First-principles data

Crystal  Symmetry  Functional  Formation enthalpy [eV atom⁻¹]
cubic Laves phase LuAl2  -  PET-OMat (a learned potential that was trained on PBE), at its own relaxed structure and not DFT's  -0.49
CuF  F-43m  HSE06+D3  -0.87